## amorphous InZnO_x (In/Zn = 1/5), O atom (bonded to 4 Zn; 2.82 Å from the defect) at interstitial H (charge -1; as H on metal; nearest metals Zn at 1.7 Å, Zn at 1.7 Å, Zn at 2.6 Å, In at 2.6 Å and In at 3.3 Å)
LAK on r2SCAN geometries results
remark: such values missed their lab check; a learned potential made the glass; usually not the lowest form at this charge
¹⁷O quadrupolar coupling constant C_Q: -1.58 MHz

## amorphous In-Ga-Zn oxide (In:Ga:Zn = 1:4:1), O atom (bonded to 1 In and 2 Ga; 3.02 Å from the defect) at an O vacancy (charge 0; the missing O was bonded to 1 In, 1 Ga and 1 Zn; nearest metals Ga at 1.5 Å, In at 1.8 Å, Zn at 2.5 Å, Ga at 3.3 Å and Ga at 3.5 Å)
HSE06 on r2SCAN geometries results
remark: such values missed their lab check; a learned potential made the glass
¹⁷O quadrupolar coupling constant C_Q: 6.92 MHz

## amorphous In-Ga oxide (In:Ga = 1:5), O atom (bonded to 1 In and 2 Ga at 1.84 to 2.20 Å), defect-free, quenched sample 5
HSE06 on r2SCAN geometries results
remark: such values missed their lab check; a learned potential made the glass
¹⁷O quadrupolar coupling constant C_Q: 6.52 MHz

## amorphous phase of In-Ga-Zn-O with 3:2:1 cation stoichiometry, O atom (bonded to 2 Ga and 1 Zn; 2.56 Å from the defect) at interstitial H (charge -1; as H on metal; nearest metals Zn at 1.7 Å, Zn at 1.8 Å, Ga at 3.1 Å, Zn at 3.1 Å and Ga at 3.2 Å)
HSE06 on r2SCAN geometries results
remark: such values missed their lab check; a learned potential made the glass; usually not the lowest form at this charge
¹⁷O quadrupolar coupling constant C_Q: 5.78 MHz

## amorphous In-Ga-Zn oxide (In:Ga:Zn = 2:1:3), O atom (bonded to 2 In and 2 Zn; 3.90 Å from the defect) at interstitial H (charge -1; as a hydroxyl; nearest metals Zn at 2.5 Å, Ga at 2.7 Å, Zn at 2.7 Å, In at 2.9 Å and In at 2.9 Å)
LAK on r2SCAN geometries results
remark: such values missed their lab check; a learned potential made the glass; it may ionize in a larger cell; metals trap two of the electrons, and in HSE06 such forms are almost never as stable as charge +1; includes a lasting rearrangement of the glass
¹⁷O quadrupolar coupling constant C_Q: -1.82 MHz

## amorphous In-Ga-Zn oxide (In:Ga:Zn = 1:2:1), O atom (bonded to 3 Ga; 3.30 Å from the defect) at an O vacancy holding one H (charge -1; as H on metal; the missing O was bonded to 1 In and 2 Zn; nearest metals Zn at 1.7 Å, Zn at 1.9 Å, In at 2.3 Å, Ga at 3.3 Å and Ga at 3.7 Å)
HSE06 on r2SCAN geometries results
remark: such values missed their lab check; a learned potential made the glass; metals trap two of the electrons, and in HSE06 such forms are almost never as stable as charge +1
¹⁷O quadrupolar coupling constant C_Q: 4.64 MHz

## amorphous In-Zn oxide (In:Zn = 2:1), O atom (bonded to 2 In and 1 Zn at 2.04 to 2.18 Å), defect-free, quenched sample 4
r²SCAN results
remark: such values missed their lab check; a learned potential made the glass
¹⁷O quadrupolar coupling constant C_Q: 3.80 MHz
EFG asymmetry parameter η: 0.79

## amorphous In-Ga oxide (In:Ga = 1:2), O atom (bonded to 1 In and 2 Ga; 2.32 Å from the defect) at interstitial H (charge -1; as H on metal; nearest metals Ga at 1.6 Å, In at 2.1 Å, Ga at 2.8 Å, Ga at 2.8 Å and Ga at 2.8 Å)
LAK on r2SCAN geometries results
remark: such values missed their lab check; a learned potential made the glass; usually not the lowest form at this charge
¹⁷O quadrupolar coupling constant C_Q: 4.56 MHz

## amorphous phase of In-Ga-Zn-O with 1:3:6 cation stoichiometry, O atom (bonded to 2 Ga and 1 Zn; 3.42 Å from the defect) at interstitial H (charge +1; as a hydroxyl; nearest metals Zn at 2.3 Å, Zn at 2.4 Å, Zn at 2.8 Å, Zn at 2.9 Å and In at 2.9 Å)
HSE06 on r2SCAN geometries results
remark: such values missed their lab check; a learned potential made the glass
¹⁷O quadrupolar coupling constant C_Q: 5.91 MHz

## amorphous GaZnO_x (Ga/Zn = 1/5), O atom (bonded to 4 Zn; 3.14 Å from the defect) at an O vacancy holding two H (charge 0; as two H on metals; the missing O was bonded to 1 Ga and 3 Zn; nearest metals Ga at 1.8 Å, Zn at 2.0 Å, Zn at 2.7 Å, Zn at 2.8 Å and Zn at 3.1 Å)
r²SCAN results
remark: such values missed their lab check; a learned potential made the glass
¹⁷O quadrupolar coupling constant C_Q: 1.49 MHz
EFG asymmetry parameter η: 0.31

## amorphous phase of In-Ga-Zn-O with 4:1:1 cation stoichiometry, O atom (bonded to 3 In and 1 Zn at 1.99 to 2.23 Å), sample 6, generated by quenching, no defect introduced
r²SCAN results
remark: such values missed their lab check; a learned potential made the glass
¹⁷O quadrupolar coupling constant C_Q: -2.24 MHz
EFG asymmetry parameter η: 0.23

## amorphous GaZnO_x (Ga/Zn = 2/1), O atom (bonded to 3 Ga at 1.86 to 1.93 Å), sample 4, generated by quenching, no defect introduced
r²SCAN results
remark: such values missed their lab check; a learned potential made the glass
¹⁷O quadrupolar coupling constant C_Q: 5.86 MHz
EFG asymmetry parameter η: 0.58

## melt-quenched amorphous InGaZnO4 (quench rate 3 K/ps), O atom (bonded to 1 Ga and 2 Zn; 3.06 Å from the defect) at interstitial H (charge -1; as a hydroxyl; nearest metals Ga at 2.4 Å, Ga at 2.4 Å, Zn at 2.6 Å, Ga at 3.2 Å and Ga at 3.3 Å)
LAK on r2SCAN geometries results
remark: such values missed their lab check; a learned potential made the glass; it may ionize in a larger cell; metals trap two of the electrons, and in HSE06 such forms are almost never as stable as charge +1
¹⁷O quadrupolar coupling constant C_Q: -5.56 MHz

## amorphous Ga-Zn oxide (Ga:Zn = 5:1), O atom (bonded to 3 Ga at 1.85 to 1.91 Å) (the lower in coupling of 2 such), defect-free, quenched sample 6
HSE06 on r2SCAN geometries results
remark: such values missed their lab check; a learned potential made the glass
¹⁷O quadrupolar coupling constant C_Q: 5.93 MHz

## amorphous GaZnO_x (Ga/Zn = 1/1), O atom (bonded to 1 Ga and 2 Zn; 2.75 Å from the defect) at an O vacancy (charge 0; the missing O was bonded to 2 Ga and 1 Zn; nearest metals Ga at 1.2 Å, Ga at 1.7 Å, Zn at 2.7 Å, Ga at 3.1 Å and Zn at 3.3 Å)
HSE06 on r2SCAN geometries results
remark: such values missed their lab check; a learned potential made the glass; the sign means little, as η is near 1
¹⁷O quadrupolar coupling constant C_Q: 3.81 MHz

## amorphous InZnO_x (In/Zn = 1/1), O atom (bonded to 3 In; 1.61 Å from the defect) at an O vacancy (charge +2; the missing O was bonded to 4 In; nearest metals In at 2.2 Å, In at 2.3 Å, In at 2.4 Å, In at 2.8 Å and Zn at 3.2 Å)
r²SCAN results
remark: such values missed their lab check; a learned potential made the glass
¹⁷O quadrupolar coupling constant C_Q: 3.43 MHz
EFG asymmetry parameter η: 0.67

## amorphous InGaO_x (In/Ga = 2/1), O atom (bonded to 2 In and 1 Ga; 3.72 Å from the defect) at interstitial H (charge -1; as H on metal; nearest metals In at 1.7 Å, Ga at 2.6 Å, In at 2.8 Å, In at 3.0 Å and In at 3.4 Å)
LAK on r2SCAN geometries results
remark: such values missed their lab check; a learned potential made the glass; usually not the lowest form at this charge; includes a lasting rearrangement of the glass
¹⁷O quadrupolar coupling constant C_Q: 4.35 MHz

## amorphous phase of In-Ga-Zn-O with 2:3:1 cation stoichiometry, O atom (bonded to 2 In and 2 Ga at 1.94 to 2.33 Å), sample 4, generated by quenching, no defect introduced
HSE06 on r2SCAN geometries results
remark: such values missed their lab check; a learned potential made the glass
¹⁷O quadrupolar coupling constant C_Q: 2.31 MHz

## amorphous phase of In-Ga-Zn-O with 10:1:1 cation stoichiometry, O atom (bonded to 3 In and 1 Zn; 3.06 Å from the defect) at interstitial H (charge +1; as a hydroxyl; nearest metals In at 2.8 Å, In at 2.9 Å, In at 2.9 Å, In at 3.0 Å and In at 3.0 Å)
LAK on r2SCAN geometries results
remark: such values missed their lab check; a learned potential made the glass; includes a lasting rearrangement of the glass; the sign means little, as η is near 1
¹⁷O quadrupolar coupling constant C_Q: -2.63 MHz

## amorphous phase of In-Ga-Zn-O with 2:1:1 cation stoichiometry, O atom (bonded to 1 In, 1 Ga and 1 Zn; to 1 In, 1 Ga and 2 Zn without the defect; 2.72 Å from the defect) at interstitial H (charge +1; as a hydroxyl; nearest metals Zn at 2.5 Å, In at 2.5 Å, Ga at 2.7 Å, In at 2.7 Å and In at 2.9 Å)
LAK on r2SCAN geometries results
remark: such values missed their lab check; a learned potential made the glass; includes a lasting rearrangement of the glass
¹⁷O quadrupolar coupling constant C_Q: 5.40 MHz

## amorphous phase of In-Ga-Zn-O with 1:1:4 cation stoichiometry, O atom (bonded to 1 In, 1 Ga and 2 Zn at 1.90 to 2.25 Å), sample 6, generated by quenching, no defect introduced
HSE06 on r2SCAN geometries results
remark: such values missed their lab check; a learned potential made the glass
¹⁷O quadrupolar coupling constant C_Q: 3.11 MHz

## amorphous In-Zn oxide (In:Zn = 5:1), O atom (bonded to 4 In; 2.45 Å from the defect) at interstitial H (charge +1; as a hydroxyl; nearest metals In at 2.5 Å, In at 2.6 Å, In at 2.7 Å, In at 2.8 Å and In at 3.2 Å)
r²SCAN results
remark: such values missed their lab check; a learned potential made the glass; the sign means little, as η is near 1
¹⁷O quadrupolar coupling constant C_Q: -1.71 MHz
EFG asymmetry parameter η: 0.92

## amorphous InZnO_x (In/Zn = 1/2), O atom (bonded to 1 In and 3 Zn; 3.14 Å from the defect) at an O vacancy holding one H (charge +1; as H on metal; the missing O was bonded to 5 Zn; nearest metals Zn at 1.9 Å, Zn at 2.0 Å, Zn at 2.1 Å, Zn at 2.4 Å and Zn at 2.5 Å)
r²SCAN results
remark: such values missed their lab check; a learned potential made the glass
¹⁷O quadrupolar coupling constant C_Q: 1.68 MHz
EFG asymmetry parameter η: 0.77

## amorphous phase of In-Ga-Zn-O with 3:1:1 cation stoichiometry, O atom (bonded to 3 In; 2.98 Å from the defect) at an O vacancy holding two H (charge +2; as one H on metal and a hydroxyl; the missing O was bonded to 4 In; nearest metals In at 2.1 Å, In at 2.5 Å, In at 2.6 Å, In at 3.1 Å and In at 3.7 Å)
r²SCAN results
remark: such values missed their lab check; a learned potential made the glass
¹⁷O quadrupolar coupling constant C_Q: 5.50 MHz
EFG asymmetry parameter η: 0.51